Rh7Ag (Fm-3m), -2.4% biaxial strain in the (001) plane by PET-MAD-S 1.6 (machine-learned potential) → volume 14 Å³/atom
Fe-Ir-Pt-Al compound Fe6IrPtAl8 (I4/mmm) by DFT-PBEsol → volume 12 Å³/atom
FeAlO4 (iron aluminum oxide) (I41md) by hybrid DFT (HSE06) → volume 9 Å³/atom
Ge6Si3C (R3m) by PET-MAD-S 1.6 (machine-learned potential) → volume 20 Å³/atom